formula  case  theory  lowest Wiberg bond order from Ce to the ligand's carbonyl O  highest Wiberg bond order from Ce to the ligand's carbonyl O  Wiberg index W_Ce–OH  minimum Ce–water Wiberg bond order  highest Wiberg bond index (WBI) between Ce and a coordinated water molecule
[Ce(C₅H₇O₂)(OH)(H₂O)₆]²⁺(aq)  tricapped trigonal prismatic, singlet, ligand bound by 2 carbonyl O; ligand, in any protonation state: acetylacetonate  ωB97M-V/SMD//B3LYP-D4 with no outer waters  0.56  0.69  1.22  0.28  0.35